Computed values

Task: estimate the PBEsol result for HfSiC2 in P3m1.
Answer: calculated direct gap Eg,dir 1.316 eV

Q: What does PBE give for the (001) rocksalt zinc oxide surface (6.5 Å film)?
A: The electron affinity is 4.46 eV.
In the lab, ZnO (wurtzite, P63mc) shows an electron affinity of 4.35 eV.

Q: What does r2SCAN give for HfZr3Nb2N6 in P-6m2?
A: The N(E) within ~0.4 eV of EF is 0.338 states/eV per atom.

Q: What does PBE0@PBE give for a 2D form of Sb2Se3 (antimony selenide) in Pnma (2 layers)?
A: The electron affinity is 3.77 eV.
In the lab, Sb2Se3 (Pnma) shows an electron affinity of 4.15 eV.

Q: What does PBE+D3(BJ) give for a 2D form of SnGeS2Se2 in Pm (1 layer) (remark: doubtful)?
A: The ionization energy is 6.10 eV.

Task: estimate the PBE result for a 2D form of GeBiInTe4 in R3m (2 layers) (remark: doubtful).
Answer: electron affinity 4.55 eV

Q: What does PBE+D3(BJ) give for a substitutional Cd impurity at the In site (Cd_In) (next to 1 In and 3 S) in In3GaSe2S2 in P3m1 (1 in 12) (remark: doubtful: the moment doesn't fit the electron count, so bands are partly filled on this k-mesh)?
A: The M_tot per cell is 0.554 μB and the highest spin magnetic moment among all atomic sites is 0.026 μB.

Q: What does HSE06 give for a 2D form of BiSbSeTe2 in P2/m (2 layers)?
A: The ionization energy is 5.20 eV.